Simulation summary

Compound	Symmetry	Functional	Result	lab value
tetragonal ordered Cs0.5Rb0.5Cl	P4/mmm	the Bethe-Salpeter equation (on r2SCAN's bands)	total oscillator strength f_tot of the first bright exciton 1.08 per nm³; ΔE_ST 115.0 meV; oscillator strength of the first bright exciton along its strongest polarization direction 1.6 per nm³; S_1 exciton binding energy (BSE) 0.902 eV; splitting between the lowest singlet and the lowest bright exciton 0.000 meV; E(first non-dark singlet) − E(S_1) 0.000 meV	-
InSe	Pnnm	r2SCAN+rVV10, averaged at 300 K	avg. m_h* 0.38 m_e	InSe (γ, R3m): hole mass = 0.17 m_e (along c, photoluminescence)
alpha-sodium disulphide	P-62m	DFT-r2SCAN	κ_L,max/κ_L,min at 300 K (r2SCAN, BTE) 1.00; minimum principal component of κ_ph(300 K) from the BTE at the r²SCAN level 1.89 W m-1 K-1; mean relative phonon linewidth at 300 K (BTE, r2SCAN) 6.0 %; lattice thermal conductivity along the most conductive direction at 300 K (BTE, r2SCAN) 1.90 W m-1 K-1; thermal-conductivity-weighted median phonon mean free path at 300 K from r2SCAN BTE calculations 7.8 nm; mean κ_lat at 300 K with no phonon–isotope scattering (r2SCAN phonon BTE) 1.90 W m-1 K-1	-
elpasolite Cs2LiLaBr6	Fm-3m	r2SCAN+rVV10	net magnetization 0.0 μ_B/atom	-